DFT results

amorphous InGaZnO4 with a low mass density of 4.75 g cm⁻³, In atom (neighbours O at 2.09, 2.11, 2.12, 2.12 and 2.24 Å; nearest metal Zn at 2.98 Å), pristine, quenched model 2 by DFT-r2SCAN (remark: not checked against measurements; a learned potential made the glass) -> In 1s BE shift (initial state only) vs. mean In BE of the defect-free film 0.05 eV
amorphous In2O3, In atom (bonded to 6 O; 2.97 Å from the defect) at interstitial H (charge -1; as a hydroxyl; nearest metals In at 2.6 Å, In at 2.7 Å, In at 3.0 Å, In at 3.2 Å and In at 3.2 Å) by DFT-r2SCAN (remark: not checked against measurements; a learned potential made the glass; it may ionize in a larger cell; metals trap two of the electrons, and in HSE06 such forms are almost never as stable as charge +1; includes a lasting rearrangement of the glass; without the cell's charged background, about 0.2 eV higher per unit of positive charge; with the core hole its sign may differ) -> In 1s BE shift (initial state only) vs. mean In BE of the defect-free film 0.35 eV, defect-induced initial-state shift in the In 1s binding energy of the same atom 0.43 eV
amorphous In-Zn oxide (In:Zn = 1:1), In atom (bonded to 5 O; 3.41 Å from the defect) at an O vacancy holding two H (charge 0; as two H on metals; the missing O was bonded to 4 In; nearest metals In at 2.1 Å, In at 2.2 Å, In at 2.2 Å, In at 2.3 Å and Zn at 3.5 Å) by DFT-r2SCAN (remark: not checked against measurements; a learned potential made the glass; with the core hole its sign may differ) -> In 1s BE shift (initial state only) vs. mean In BE of the defect-free film -0.29 eV, defect-induced initial-state shift in the In 1s binding energy of the same atom -0.08 eV
amorphous indium gallium zinc oxide with an atomic ratio of In:Ga:Zn = 2:1:1, In atom (with a share of the trapped electrons; neighbours O at 2.10, 2.17, 2.24 and 2.35 Å; nearest metal In at 2.91 Å; 3.29 Å from the defect) at interstitial H (charge -1; as a hydroxyl; nearest metals Zn at 2.4 Å, Ga at 2.9 Å, In at 2.9 Å, In at 2.9 Å and In at 3.0 Å) by DFT-r2SCAN (remark: not checked against measurements; a learned potential made the glass; it may ionize in a larger cell; metals trap two of the electrons, and in HSE06 such forms are almost never as stable as charge +1; without the cell's charged background, about 0.2 eV higher per unit of positive charge; with the core hole its sign may differ) -> In 1s BE shift (initial state only) vs. mean In BE of the defect-free film -0.01 eV, defect-induced initial-state shift in the In 1s binding energy of the same atom 0.42 eV
amorphous InGaO_x (In/Ga = 3/1), In atom (bonded to 5 O and 1 H; to 6 O without the defect; 2.25 Å from the defect) at an O vacancy holding one H (charge -1; as H on metal; the missing O was bonded to 3 In and 1 Ga; nearest metals Ga at 1.6 Å, In at 2.3 Å, In at 2.6 Å, In at 3.0 Å and In at 3.6 Å) by DFT-r2SCAN (remark: not checked against measurements; a learned potential made the glass; it may ionize in a larger cell; metals trap two of the electrons, and in HSE06 such forms are almost never as stable as charge +1; without the cell's charged background, about 0.2 eV higher per unit of positive charge; with the core hole its sign may differ) -> In 1s BE shift (initial state only) vs. mean In BE of the defect-free film 0.08 eV, defect-induced initial-state shift in the In 1s binding energy of the same atom -0.20 eV
amorphous In-Ga oxide (In:Ga = 1:1), In atom (bonded to 5 O; 3.75 Å from the defect) at an O vacancy holding one H (charge +1; as H on metal; the missing O was bonded to 2 In and 2 Ga; nearest metals In at 2.2 Å, Ga at 2.4 Å, Ga at 2.4 Å, In at 2.8 Å and Ga at 3.4 Å) by DFT-r2SCAN (remark: not checked against measurements; a learned potential made the glass; without the cell's charged background, about 0.2 eV higher per unit of positive charge; with the core hole its sign may differ) -> In 1s BE shift (initial state only) vs. mean In BE of the defect-free film -0.07 eV, defect-induced initial-state shift in the In 1s binding energy of the same atom -0.26 eV
amorphous indium gallium zinc oxide with an atomic ratio of In:Ga:Zn = 2:1:3, In atom (bonded to 5 O and 1 H; to 6 O without the defect; 2.04 Å from the defect) at an O vacancy holding two H (charge 0; as two H on metals; the missing O was bonded to 1 In, 1 Ga and 2 Zn; nearest metals Ga at 1.9 Å, Zn at 2.1 Å, Zn at 2.1 Å, In at 2.4 Å and Zn at 3.3 Å) by DFT-r2SCAN (remark: not checked against measurements; a learned potential made the glass; with the core hole its sign may differ) -> In 1s BE shift (initial state only) vs. mean In BE of the defect-free film 0.50 eV, defect-induced initial-state shift in the In 1s binding energy of the same atom 0.23 eV
amorphous indium gallium zinc oxide with an atomic ratio of In:Ga:Zn = 4:2:3, In atom (bonded to 6 O; 2.58 Å from the defect) at interstitial H (charge +1; as a hydroxyl; nearest metals Zn at 2.3 Å, In at 2.6 Å, In at 2.6 Å, Zn at 2.6 Å and In at 3.0 Å) by DFT-r2SCAN (remark: not checked against measurements; a learned potential made the glass; the structure isn't a minimum in HSE06; includes a lasting rearrangement of the glass; without the cell's charged background, about 0.2 eV higher per unit of positive charge; with the core hole its sign may differ) -> In 1s BE shift (initial state only) vs. mean In BE of the defect-free film 0.20 eV, defect-induced initial-state shift in the In 1s binding energy of the same atom 0.11 eV
amorphous indium gallium zinc oxide with an atomic ratio of In:Ga:Zn = 10:1:1, In atom (bonded to 6 O; 3.87 Å from the defect) at interstitial H (charge -1; as a hydroxyl; nearest metals Ga at 2.4 Å, In at 2.4 Å, Zn at 2.6 Å, In at 2.8 Å and In at 3.1 Å) by DFT-r2SCAN (remark: not checked against measurements; a learned potential made the glass; metals trap two of the electrons, and in HSE06 such forms are almost never as stable as charge +1; includes a lasting rearrangement of the glass; without the cell's charged background, about 0.2 eV higher per unit of positive charge; with the core hole its sign may differ) -> In 1s BE shift (initial state only) vs. mean In BE of the defect-free film -0.03 eV, defect-induced initial-state shift in the In 1s binding energy of the same atom 0.03 eV